Y₂In₂SeS₃ (space group P3m1) by r2SCAN+rVV10 shifted to the HSE06 gap → RI (long-wavelength limit) 2.80, high-frequency dielectric constant 7.82, n at 589 nm 3.13, long-wavelength Δn 0.108, optical anisotropy Δn (589 nm) 0.116, absorption threshold for vertical transitions at α = 1 μm⁻¹ 2.53 eV